DFT results

| Formula | Space group | Theory | Mean net atomic charge of Li from Bader analysis [e] | Mean net atomic charge of Ca from Bader analysis [e] | Mean net atomic charge of Mg from Bader analysis [e] | Mean net atomic charge of Si from Bader analysis [e] |
|---|---|---|---|---|---|---|
| rhombohedral lithium calcium magnesium silicide (Li2CaMg2Si2) | R-3m, rhombohedral | r2SCAN meta-GGA | 0.84 | 1.38 | 1.50 | -3.03 |